First-principles data

MoTaS4, 2D sheet by r²SCAN -> E_vac − EF 6.1 eV
NaSn2As2 [R-3m], (11-20) surface, 4.1 Å film by GGA-PBE -> E_vac − EF 4.2 eV
Sr2CuO3 [Immm], (100) surface, 3.6 Å film by GGA-PBEsol -> E_vac − EF 0.7 eV
hcp hafnium metal [P63/mmc, #194], (0001) face, 17.7 Å thick layer by GGA-PBE -> E_vac − EF 4.3 eV; vs expt.: Hf (P63/mmc): work function = 3.9 eV (commercially pure, 0.2-3% Zr)
rhombohedral BiInAg2Li4 [R3m, #160], (11-20) face, 11.6 Å thick layer by RPBE -> E_vac − EF 3.4 eV
monoclinic PdFeAs2Se2 [P21, #4], (100) face, 11.7 Å thick layer by GGA-PBE (remark: doubtful) -> E_vac − EF 4.8 eV
monoclinic SnHfSe3Te [Cm, #8], 2D sheet, 2-layer stack by WC (remark: doubtful) -> E_vac − EF 5.1 eV
cubic Ru (ruthenium metal) [Fm-3m, #225], (001) face, 16.9 Å thick layer by LDA -> E_vac − EF 5.0 eV; vs expt.: Ru (P63/mmc): work function = 5.52 eV ((001) face)